Formula	Symmetry	measured	Method	Remark	Result
SnO₂	P6₄22, #181	SnO2 (rutile, P42/mnm): band gap 3.5 eV	HSE06@PBE	-	calculated Eg (direct) 3.805 eV
GaTaO4	C2	-	LDA	-	calculated Eg (direct) 3.373 eV
RuHfSr₂O₆	C2/m, #12	-	vdW-DF-C09	-	density of states within about 0.2 eV of the Fermi energy 0.289 states/eV per atom; degree of spin polarisation around EF -82.62 %; highest spin moment of any atom 1.264 μB
GeSi₄C	P3m1, #156	-	r2SCAN	doubtful: it includes the strain energy of another functional's geometry	E_f 0.30 eV per atom